Computed values

| compound | case | functional | remark | result |
|---|---|---|---|---|
| gaseous MoBr2(CO)3⁺ | doublet, cation of: dibromotricarbonylmolybdenum | PBE0-D3(BJ)//ωB97X-D3(BJ) | - | quartet-state electronic energy with respect to the doublet state 0.36 eV |
| gaseous W(OMe)4⁻ | doublet, anion of: tetramethoxotungsten | B2GP-PLYP-D3(BJ)//ωB97X-D3(BJ) | - | quartet-state electronic energy with respect to the doublet state 0.50 eV |
| gaseous Mo(allyl)(CO) | name: (allyl)(carbonyl)molybdenum | PBE0-D3(BJ)//ωB97X-D3(BJ) | a ground state's spin is unsure | quartet-state electronic energy with respect to the doublet state 0.01 eV; electronic energy of the sextet relative to the doublet 0.28 eV |
| gaseous Mo(NtBu)(NH2)2⁻ | doublet, anion of: diamido(tert-butylimido)molybdenum | r2SCAN-D4//ωB97X-D3(BJ) | - | quartet-state electronic energy with respect to the doublet state 0.33 eV |
| gaseous FeF2(CO)3⁻ | doublet, anion of: tricarbonyldifluoroiron | r2SCAN-D4//ωB97X-D3(BJ) | the quartet is spin-contaminated, so the true gap may differ much; a ground state's spin is unsure | quartet-state electronic energy with respect to the doublet state 0.94 eV |
| gaseous RuO2F2⁻ | doublet, anion of: difluorodioxoruthenium | r2SCAN-D4//ωB97X-D3(BJ) | - | quartet-state electronic energy with respect to the doublet state 0.23 eV |
| gaseous ZrI2⁻ | doublet, anion of: zirconium diiodide | B2GP-PLYP-D3(BJ)//ωB97X-D3(BJ) | a ground state's spin is unsure | quartet-state electronic energy with respect to the doublet state 0.17 eV |
| gaseous RhOCl⁺ | doublet, cation of: chlorooxorhodium | r2SCAN-D4//ωB97X-D3(BJ) | a ground state's spin is unsure | quartet-state electronic energy with respect to the doublet state -0.08 eV |
| gaseous Ti(C5Me5)(OMe)⁻ | doublet, anion of: methoxo(pentamethylcyclopentadienyl)titanium | PBE0-D3(BJ)//ωB97X-D3(BJ) | a ground state's spin is unsure; more diffuse functions might bind the anion more | quartet-state electronic energy with respect to the doublet state -0.06 eV |
| gaseous Os(OH)3 | name: trihydroxoosmium | r2SCAN-D4//ωB97X-D3(BJ) | - | quartet-state electronic energy with respect to the doublet state 0.38 eV |
| gaseous WF2Cl2⁻ | doublet, anion of: dichlorodifluorotungsten | B2GP-PLYP-D3(BJ)//ωB97X-D3(BJ) | - | quartet-state electronic energy with respect to the doublet state 0.19 eV |
| gaseous Fe(CO)3(NH3)⁻ | doublet, anion of: amminetricarbonyliron | ωB97M-V//ωB97X-D3(BJ) | spin-contaminated | quartet-state electronic energy with respect to the doublet state 0.32 eV |
| gaseous RuCpH⁻ | doublet, anion of: (cyclopentadienyl)hydridoruthenium | r2SCAN-D4//ωB97X-D3(BJ) | a ground state's spin is unsure | quartet-state electronic energy with respect to the doublet state 0.04 eV |
| gaseous IrO(OH)⁻ | doublet, anion of: hydroxooxoiridium | ωB97M-V//ωB97X-D3(BJ) | - | quartet-state electronic energy with respect to the doublet state 0.51 eV |
| gaseous Ir(thd)⁻ | doublet, anion of: (2,2,6,6-tetramethyl-3,5-heptanedionato)iridium | r2SCAN-D4//ωB97X-D3(BJ) | a ground state's spin is unsure | quartet-state electronic energy with respect to the doublet state 0.19 eV |
| gaseous TaOCl⁻ | doublet, anion of: chlorooxotantalum | PBE0-D3(BJ)//ωB97X-D3(BJ) | - | quartet-state electronic energy with respect to the doublet state 0.17 eV |
| gaseous Ru(acac) | name: (acetylacetonato)ruthenium | PBE0-D3(BJ)//ωB97X-D3(BJ) | a ground state's spin is unsure | quartet-state electronic energy with respect to the doublet state 0.11 eV |
| gaseous W(CO)3(PH3)⁺ | doublet, cation of: tricarbonyl(phosphine)tungsten | B2GP-PLYP-D3(BJ)//ωB97X-D3(BJ) | - | quartet-state electronic energy with respect to the doublet state 0.53 eV |
| gaseous Co(CO)(NO)⁺ | doublet, cation of: carbonyl(nitrosyl)cobalt | B2GP-PLYP-D3(BJ)//ωB97X-D3(BJ) | - | quartet-state electronic energy with respect to the doublet state 0.09 eV |
| gaseous IrClBr3 | name: tribromochloroiridium | r2SCAN-D4//ωB97X-D3(BJ) | a ground state's spin is unsure | quartet-state electronic energy with respect to the doublet state -0.16 eV |
| gaseous FeCpCl(CO)2⁻ | doublet, anion of: dicarbonylchloro(cyclopentadienyl)iron | B2GP-PLYP-D3(BJ)//ωB97X-D3(BJ) | spin-contaminated | quartet-state electronic energy with respect to the doublet state 1.03 eV |
| gaseous WCpH⁻ | doublet, anion of: (cyclopentadienyl)hydridotungsten | PBE0-D3(BJ)//ωB97X-D3(BJ) | - | quartet-state electronic energy with respect to the doublet state 0.17 eV |
| gaseous ReH4 | name: rhenium tetrahydride | B2GP-PLYP-D3(BJ)//ωB97X-D3(BJ) | - | quartet-state electronic energy with respect to the doublet state 0.22 eV |
| gaseous RuCpCl⁻ | doublet, anion of: chloro(cyclopentadienyl)ruthenium | B2GP-PLYP-D3(BJ)//ωB97X-D3(BJ) | a ground state's spin is unsure | quartet-state electronic energy with respect to the doublet state 0.32 eV |
| gaseous Mo(PhEt)(CO)2⁺ | doublet, cation of: dicarbonyl(ethylbenzene)molybdenum | r2SCAN-D4//ωB97X-D3(BJ) | - | quartet-state electronic energy with respect to the doublet state 0.33 eV |
| gaseous RuBr4⁺ | doublet, cation of: ruthenium tetrabromide | ωB97M-V//ωB97X-D3(BJ) | - | quartet-state electronic energy with respect to the doublet state 0.33 eV |
| gaseous TiF2(NH3)⁻ | doublet, anion of: amminedifluorotitanium | ωB97M-V//ωB97X-D3(BJ) | spin-contaminated | quartet-state electronic energy with respect to the doublet state 0.20 eV |
| gaseous Mo(CO)2(PH3)⁺ | doublet, cation of: dicarbonyl(phosphine)molybdenum | r2SCAN-D4//ωB97X-D3(BJ) | a ground state's spin is unsure | quartet-state electronic energy with respect to the doublet state 0.34 eV |
| gaseous Ta(OMe)2 | name: dimethoxotantalum | PBE0-D3(BJ)//ωB97X-D3(BJ) | a ground state's spin is unsure | quartet-state electronic energy with respect to the doublet state -0.07 eV |
| gaseous MoCp2(NH2)2⁻ | doublet, anion of: diamidobis(cyclopentadienyl)molybdenum | PBE0-D3(BJ)//ωB97X-D3(BJ) | a ground state's spin is unsure | quartet-state electronic energy with respect to the doublet state 0.06 eV |
| gaseous IrF2Cl⁻ | doublet, anion of: chlorodifluoroiridium | PBE0-D3(BJ)//ωB97X-D3(BJ) | a ground state's spin is unsure | quartet-state electronic energy with respect to the doublet state 0.00 eV |
| gaseous OsBr4⁺ | doublet, cation of: osmium tetrabromide | ωB97M-V//ωB97X-D3(BJ) | - | quartet-state electronic energy with respect to the doublet state 0.21 eV |